Simulation summary

Sn3Ge3Se5Te [P1], neutral Te-on-Sn antisite (next to 5 Se and 1 Te), 36-atom cell
functional: r2SCAN
mean outward relaxation of the nearest neighbours around the defect: 0.098 angstrom
maximum host-atom displacement: 0.430 angstrom

BaNiGa2 [R-3m], (11-20) surface, 4.1 Å thick film
functional: PBEsol+DMFT
maximum dynamically screened moment of a d shell in the paramagnetic state: 0.086 μ_B
largest instantaneous d-electron local moment: 0.969 μ_B
quasiparticle mass renormalization: 1.127

BaMg2AgIn [Fmm2]
functional: LDA
theoretical Eg: 0.00 eV

Hf3TaS2Se6 [P2/m], neutral V_Hf center (next to 4 S and 2 Se), 36-atom host supercell, chemical potentials taken from the elemental phases
functional: SevenNet-0 (machine-learned potential)
remark: doubtful: it includes the strain energy of another functional's geometry
energy of formation: 5.35 eV

ScIn4GaN6 [P3], Al_In center (site 1 of 2), 1/12 substitution
functional: HSE06
theoretical largest gap near EF: 2.085 eV
theoretical HOMO-LUMO gap: 2.085 eV

Ag2HgGeSe4 [I-42m]
functional: SevenNet-0 (machine-learned potential)
G_Hill: 8.78 GPa
aggregate Young's modulus Y (VRH): 24.72 GPa
C11: 51.33 GPa
C12: 40.97 GPa
C13: 40.80 GPa
C33: 54.94 GPa

InGa7Te3Se5 [P3m1], P substituting for Se (site 3 of 5), 1 in 15
functional: HSE06+D3(BJ)
remark: doubtful
total spin moment per cell: 0.500 μ_B
maximum local spin moment: 0.129 μ_B

SrCu2GeS4 [P3221]
functional: r2SCAN
cell length a: 6.139 angstrom
c-axis length: 15.21 angstrom

MgTe [R3m], Cl_Te center (site 3 of 3), 1/12 substitution
functional: r2SCAN
remark: doubtful: the moment doesn't fit the electron count, so bands are partly filled on this k-mesh
total spin moment per cell: 0.556 μ_B
maximum local spin moment: 0.046 μ_B

CsHgInCl6 [P312]
functional: HSE06
average volume per atom: 35.0 Å³ per atom

NiAl5 [P4/mmm], (110) surface, 5.9 Å thick film
functional: LDA
work function: 4.42 eV

SnZrBr6 [R-3]
functional: HSE06
theoretical Eg (direct): 2.735 eV

Ba3Ta2O8 [R-3m], W_Ta center, 1/4 substitution
functional: PBEsol
total spin moment per cell: 0.927 μ_B
maximum local spin moment: 0.330 μ_B

Ti3Pd [Pm-3n], Hg_Pd center, 1/8 substitution
functional: EV93
electronic DOS in a window of about ±0.4 eV centered on the Fermi energy: 1.302 states/eV per atom

kusachiite (Bi2CuO4), Se_O center, 1/16 substitution
functional: HISS
remark: not the ground state
theoretical largest gap near EF: 2.687 eV
theoretical HOMO-LUMO gap: 2.687 eV
total spin moment per cell: 4 μ_B
maximum local spin moment: 0.750 μ_B
measured: undoped Bi2CuO4 (P4/ncc): band gap 1.7 eV

Y3SbO7 [Cmcm]
functional: r2SCAN
cell length a: 7.422 angstrom
lattice parameter b: 10.49 angstrom
c-axis length: 7.462 angstrom

Ge3Si3N8 [Cc]
functional: r2SCAN
remark: doubtful
hole effective mass mh* harmonically averaged over directions: 1.297 m_e

Tl5In3Zr2Te8 [P1]
functional: r2SCAN
average volume per atom: 34.0 Å³ per atom

SrMgPt2Si2 [P-3m1]
functional: HSE06
electronic DOS in a window of about ±0.2 eV centered on the Fermi energy: 0.303 states/eV per atom

PtSe2 [R-3m], sheet, 3 layers
functional: MS-PBEl
valence band maximum below the vacuum level: 5.21 eV

K3NaFe2O8 [P-3m1], Os_Fe center, 1/4 substitution
functional: PBEsol
remark: doubtful: the moment doesn't fit the electron count, so bands are partly filled on this k-mesh
total spin moment per cell: 7.352 μ_B
maximum local spin moment: 1.195 μ_B

AlPSe3 [R3], freestanding sheet, 1 ML
functional: rVV10
heat of formation: -0.27 eV atom⁻¹

Sc2RuCo [P4/mmm]
functional: r2SCAN
cell length a: 3.154 angstrom
c-axis length: 6.282 angstrom
mass density: 6.640 g/cc
mean nearest-neighbor separation: 2.723 angstrom
min. internuclear distance: 2.718 angstrom

Zr3V2C5 [C2/m], Ge_C center (next to 3 V and 3 Zr), 1/15 substitution
functional: r2SCAN
remark: doubtful: the result may have an error that comes from the set-up or the analysis
average nearest-neighbor distance at the 6-coordinate dopant site: 2.488 angstrom